Calculated properties

Compound, System, Functional, Remark, Change in adsorption energy from the clean surface (positive if weaker) [eV]
CH₃CH(CH₃)OH on Ru(0001) with 0.6 p-cymene nm⁻² preadsorbed, "1.59 nm² cell, cymene: p-cymene", RPBE//rev-vdW-DF2, the same calculation in rev-vdW-DF2 missed its lab check on clean surfaces; the clean surface's cell may differ in width, 0.13
CH₃ coadsorbed with acac on Rh(211) (acac preadsorbed at 1.7 nm⁻²), "1.78 nm² cell, acac: acetylacetonate", optB88-vdW//rev-vdW-DF2, the same calculation in rev-vdW-DF2 missed its lab check on clean surfaces; the clean surface's cell may differ in width, -0.01